At the r2SCAN level, In2Rh4NbTa3 [Amm2, #38] shows a unit cell dimension a of 4.454 angstrom, a cell parameter along the b axis of 4.455 angstrom, a length of lattice vector c of 17.04 angstrom, a mass per unit volume of 12.54 g/cm³, an average nearest-neighbor distance ⟨dNN⟩ of 2.710 angstrom and a distance from niobium to the closest atom in its first coordination shell of 2.675 angstrom.
At the HSE06 level, Zr3ScN4 [Pm-3m, #221] shows a volume of 11.7 Å³ per atom.
At the SCAN level, CuNiCaLa [Amm2, #38] (remark: doubtful: it includes the strain energy of another functional's geometry) shows an E_f of -0.20 eV atom⁻¹.
At the PET-MAD-S 1.6+D3(BJ) (machine-learned potential) level, GaIn3ScN5 [R3m, #160] ((0001) biaxial strain, ε∥ = -2.25%, ε⊥ = 0) shows a lowest zone-center optical phonon frequency (negative if imaginary) of 47.25 cm-1.